Computed values

NaIF6 [R-3] was studied in hybrid DFT (HSE06), where its computed minimum vertical gap between the valence and conduction bands equals 5.45 eV, its volumetric mass density equals 2.78 g/cm^3 and its formation energy ΔEcp relative to the most competing phases equals 28 meV per atom. Pt6S5Br2 [Imm2] was studied in HSE06+D3, where its magnetic moment per atom equals 0.0 μB/atom. Li5Ni2H13 [Cm] was studied in DFT (r2SCAN), where its average volume per atom equals 8 A^3/atom. LiCr2O4 [C2/c] was studied in r2SCAN+U, where its highest magnetic moment on any atom equals 2.34 μ_B, its saturation magnetic polarisation Js equals 0.00 T and its energetic preference for ferromagnetism over the lowest-lying alternative ordering equals -6 meV per magnetic atom. Within DFT (PBE), CuP2 [P2_1/c] is found to have a volumetric mass density of 4.26 g/cm^3, a formation energy ΔEcp relative to the most competing phases of -23 meV per atom and a crystal binding energy relative to isolated atoms of 3.63 eV atom⁻¹. In the lab, it shows a density of 4.2 g/cm³ (CuP2 type, 298 K). Within DFT (PBEsol), Sm3Hg5 [Cmcm] is found to have a volumetric mass density of 12.26 g/cm^3 and a density of states at the Fermi energy of 0.65 per eV per atom. Within DFT (r2SCAN), CuFeF6 [P2_1/c] is found to have a formation energy from the elements of -2.1 eV atom⁻¹. Within DFT (PBEsol), GdPt4Hg [F-43m] is found to have a ΔE(f → empty bands) in the Hubbard-I limit of 8.0 eV.